Calculated properties

When the band of the Si-H stretch of SiH bonded to C and two Si (one mode per cell) at the reacting site after the step SiH4(g) → SiH3* + H* (at the two atoms of one dimer (bare Si and bare C)) on clean (2 × 1) Si(001) surface (2.4 nm² supercell) is calculated with rev-vdW-DF2 (remark: the product may have lower forms), the harmonic frequency is 2070 cm⁻¹. We ran DFT (PBEsol) on the band of the symmetric N-H stretch of weakly hydrogen-bonded NH2 bonded to Si (5 modes per cell) at the reacting site before the step Mo(CO)6 → Mo(CO)5* + CO on β-Si3N4(0001) functionalized with NH2 at 6.0/nm² and NH at 6.0/nm² (1.5 nm² supercell) (remark: such values missed their lab check in r2SCAN+rVV10) and found that its intensity-weighted mean harmonic frequency is 3366 cm⁻¹. When gaseous SnFCl⁺ (doublet, cation of: chlorofluorotin) is calculated with ωB97X-D3(BJ), the vibrational wavenumber in the harmonic approximation (mode 1 out of 3, lowest first) is 119 cm⁻¹, the vibrational wavenumber in the harmonic approximation (mode 2 out of 3, lowest first) is 385 cm⁻¹ and the vibrational wavenumber in the harmonic approximation (mode 3 out of 3, lowest first) is 676 cm⁻¹. We ran rev-vdW-DF2 on the band of the Mo-Cl stretch of Cl bonded to Mo (mixed with the skeletal bend at Hf bonded to seven O; 2 modes per cell) at the reacting site after the step O-H* + MoO2Cl2 → O-MoO2Cl* + HCl on hydroxylated monoclinic HfO2(-111), with 2.3 terminal OH and 2.3 bridging OH per nm² (1.3 nm² cell) (remark: such values missed their lab check in r2SCAN+rVV10; the product may have lower forms; less sure, as it couples to atoms that were held) and found that its intensity-weighted mean harmonic frequency is 404 cm⁻¹. We ran r2SCAN meta-GGA on the carbon–scandium complex (C_Si–Sc_Si) in 4H-silicon carbide (4H polytype, charge 0, Cs symmetry, local vibrational mode: the highest of 4, mainly a stretch of C-C) and found that its harmonic vibrational frequency is 1254 cm⁻¹, its harmonic wavenumber ν̃ with the defect's carbon-12 atom replaced by carbon-13 is 1228 cm⁻¹ and its harmonic frequency with one ¹²C atom 1.42 Å from the defect's C replaced by ¹³C is 1233 cm⁻¹. When the band of the Si-O stretch of OH bonded to Si (mixed with the motion of the slab's own bonds; the lower in wavenumber of 2 such; one mode per cell) at the reacting site after the step O-H* + Hf(NEtMe)4 → O-Hf(NEtMe)3* + HNEtMe on SiO2 (amorphous, surface OH: 4.1 nm⁻²) (1.5 nm² supercell) is calculated with rev-vdW-DF2 (remark: such values missed their lab check in r2SCAN+rVV10; one small patch, and a learned potential made the glass; the product may have lower forms), the harmonic frequency is 902 cm⁻¹. When gaseous ZrHCl2⁻ (triplet, anion of: dichlorohydridozirconium) is calculated with ωB97X-D3(BJ) (remark: a ground state's spin is unsure), the vibrational wavenumber in the harmonic approximation (mode 1 out of 6, lowest first) is 68 cm⁻¹, the vibrational wavenumber in the harmonic approximation (mode 2 out of 6, lowest first) is 116 cm⁻¹, the vibrational wavenumber in the harmonic approximation (mode 3 out of 6, lowest first) is 298 cm⁻¹, the vibrational wavenumber in the harmonic approximation (mode 4 out of 6, lowest first) is 304 cm⁻¹, the vibrational wavenumber in the harmonic approximation (mode 5 out of 6, lowest first) is 332 cm⁻¹ and the vibrational wavenumber in the harmonic approximation (mode 6 out of 6, lowest first) is 1348 cm⁻¹. We ran PBEsol at r²SCAN's lattice on the lanthanum–hydrogen complex (La_Al–H_i) in α-aluminum oxide (R-3c, #167) (charge -1, C1 symmetry, local vibrational mode: the highest of 3) and found that its ω_harm (80-site cell, 1 k-point) is 1949 cm⁻¹. We ran r²SCAN+rVV10 on the band of the antisymmetric deformation of CH3 bonded to Si (mixed with the antisymmetric deformation of CH3 bonded to Al and Si; 4 modes per cell) at the reacting site after the step SiMe3(NMe2) → SiMe3* + NMe2* on bare AlN(10-10) (0.9 nm² supercell) (remark: the product may have lower forms) and found that its intensity-weighted mean harmonic frequency is 1435 cm⁻¹ and its harmonic frequency with H replaced by D is 1037 cm⁻¹.